DFT results

Calculations on CsInF4·2H2O (C2/c) with r²SCAN shifted to the HSE06 gap yield a refractive index at 589 nm (along b) of 1.46, a refractive index at 589 nm (nearly perpendicular to the ab plane) of 1.46 and a refractive index at 589 nm (at 8° from a) of 1.48.
Calculations on Bi2Se2Cl7 (P4/n) with r²SCAN+rVV10 shifted to the HSE06 gap yield a refractive index at 589 nm (across c) of 3.14 and a refractive index at 589 nm (along c) of 2.24.
With r²SCAN+rVV10 shifted to the HSE06 gap, we obtain for CeN3H9Cl3 (P-1) a refractive index at 589 nm (at 46° from c) of 1.56, a refractive index at 589 nm (at 28° from b) of 1.56 and a refractive index at 589 nm (at 42° from a) of 1.57.
With r²SCAN+rVV10 shifted to the HSE06 gap, we obtain for CdCaRb2As2 (P-4m2) a refractive index at 589 nm (across c) of 3.11 and a refractive index at 589 nm (along c) of 3.03.
Calculations on Zr6Li6HCl18 (P1) with r²SCAN shifted to the HSE06 gap yield a refractive index at 589 nm (at 55° from c) of 2.02, a refractive index at 589 nm (at 28° from a) of 2.06 and a refractive index at 589 nm (at 25° from b) of 2.19.
With r²SCAN shifted to the HSE06 gap, we obtain for Nd2NF3 (C2/m) a refractive index at 589 nm (at 33° from a) of 1.93, a refractive index at 589 nm (at 43° from c) of 1.99 and a refractive index at 589 nm (along b) of 2.03.
Calculations on RhNaCs2H6 (P-3m1) with r²SCAN shifted to the HSE06 gap yield a refractive index at 589 nm (across c) of 1.78 and a refractive index at 589 nm (along c) of 1.77.
With r²SCAN shifted to the HSE06 gap, we obtain for Cs2Te2O5 (Pbca) a refractive index at 589 nm (along a) of 1.88, a refractive index at 589 nm (along b) of 1.98 and a refractive index at 589 nm (along c) of 1.99.
With r²SCAN+rVV10 shifted to the HSE06 gap, we obtain for H2TeO4 (P21/c) a refractive index at 589 nm (at 52° from a) of 1.84, a refractive index at 589 nm (along b) of 1.86 and a refractive index at 589 nm (at 25° from c) of 1.91.
With r²SCAN shifted to the HSE06 gap, we obtain for MgSeO3 (Pnma) a refractive index at 589 nm (along a) of 1.82, a refractive index at 589 nm (along b) of 2.00 and a refractive index at 589 nm (along c) of 2.00.
Calculations on adamite-type Co2PO5H with r²SCAN+U shifted to the HSE06 gap yield a refractive index at 589 nm (along a) of 1.70, a refractive index at 589 nm (along b) of 1.72 and a refractive index at 589 nm (along c) of 1.72.
Calculations on N4H16HgBr6 (P4/mnc) with r²SCAN+rVV10 shifted to the HSE06 gap yield a refractive index at 589 nm (across c) of 1.84 and a refractive index at 589 nm (along c) of 1.96.